Computed values

Task: estimate the scalar-relativistic LDA result for the N–Tc pair (neutral atoms, isolated) (lowest electronic state found, head-on collision, by centre-of-mass energy) (remark: not checked against measurements).
Answer: minimum internuclear distance at a collision energy of 1 eV 1.214 Å, minimum internuclear distance at a collision energy of 3 eV 1.184 Å, minimum internuclear distance at a collision energy of 10 eV 1.108 Å, minimum internuclear distance at a collision energy of 30 eV 0.983 Å, minimum internuclear distance at a collision energy of 100 eV 0.804 Å and minimum internuclear distance at a collision energy of 300 eV 0.624 Å